Calculated properties

Task: estimate the RPBE result for Al–vacancy pair on the Cu sublattice in trigonal Cu$_2$Al$_3$ [P$\bar{3}$m1] (remark: the same calculation in r2SCAN missed its lab check on diffusion in compounds).
Answer: effective formation energy (stoichiometric crystal at 300 °C) 1.16 eV

Task: estimate the RPBE result for Si–vacancy pair on the Rh sublattice in cubic RhSi [P2$_1$3] (remark: the same calculation in r2SCAN missed its lab check on diffusion in compounds).
Answer: effective formation energy (stoichiometric crystal at 300 °C) 4.43 eV

Q: What does RPBE give for the Zr adatom on the Si/Zr-terminated (111) surface of CrB-type ZrSi (bulk-terminated, minimum-surface-energy termination) (remark: not checked against measurements; uses lower magnetic states in which it wasn't relaxed)?
A: The effective formation energy (against the bulk, stoichiometric crystal at 300 °C) is 2.56 eV.

Q: What does DFT (PBEsol) give for the Ni vacancy on Ni/Si-terminated fluorite NiSi2(110) (unreconstructed) (remark: not checked against measurements; its lowest form is Si vacancy plus Si on Ni's site; which defect holds an off-stoichiometry is unsure; this ideal face wouldn't be stable in equilibrium)?
A: The effective formation energy (against the bulk, stoichiometric crystal at 300 °C) is 0.19 eV.

Q: What does RPBE give for the Si vacancy on Si-terminated CrB-type ScSi(110) (ideal cut, lowest-energy termination) (remark: not checked against measurements; uses lower magnetic states in which it wasn't relaxed; this ideal face wouldn't be stable in equilibrium)?
A: The effective formation energy (against the bulk, stoichiometric crystal at 300 °C) is 0.29 eV.

Task: estimate the RPBE result for V_Lu–V_Si complex in orthorhombic LuSi [Cmcm] (remark: the same calculation in r2SCAN missed its lab check on diffusion in compounds).
Answer: effective formation energy (stoichiometric crystal at 300 °C) 3.05 eV

Task: estimate the DFT (PBEsol) result for an Al vacancy (VAl) in tetragonal Al$_3$Ta [I4/mmm] (D0_22 structure) (remark: the same calculation in r2SCAN missed its lab check on diffusion in compounds).
Answer: effective formation energy (stoichiometric crystal at 300 °C) 1.60 eV

Q: What does r2SCAN meta-GGA give for Sc–vacancy pair on the Al sublattice in cubic Al$_3$Sc [Pm$\bar{3}$m] (remark: this method missed its lab check on diffusion in compounds)?
A: The effective formation energy (stoichiometric crystal at 300 °C) is 2.99 eV.

Task: estimate the DFT (PBEsol) result for the Al adatom on Li-terminated L12 Al3Li(100) (top atoms shifted to the lowest form found in the cut's own cell) (remark: not checked against measurements; its lowest form is Al on Li's site plus Li adatom; this form of the face wouldn't be stable in equilibrium).
Answer: effective formation energy (against the bulk, stoichiometric crystal at 300 °C) 0.20 eV

Task: estimate the RPBE result for the Al adatom on the La-terminated C15 Al$_2$La(331) surface (bulk-terminated, minimum-surface-energy termination) (remark: not checked against measurements; this ideal face wouldn't be stable in equilibrium).
Answer: effective formation energy (against the bulk, stoichiometric crystal at 300 °C) -0.07 eV

Q: What does RPBE give for a single silicon atom adsorbed on the Si/Ti-terminated (130) facet of TiSi$_2$ in the C49 structure (bulk-terminated, minimum-surface-energy termination) (remark: not checked against measurements; uses lower magnetic states in which it wasn't relaxed; this ideal face wouldn't be stable in equilibrium)?
A: The effective formation energy (against the bulk, stoichiometric crystal at 300 °C) is -0.25 eV.

Task: estimate the DFT (PBEsol) result for the Al monovacancy on the Al termination of D022-type Al$_3$Ti(103) (bulk-terminated, minimum-surface-energy termination) (remark: not checked against measurements; this ideal face wouldn't be stable in equilibrium).
Answer: effective formation energy (against the bulk, stoichiometric crystal at 300 °C) 0.12 eV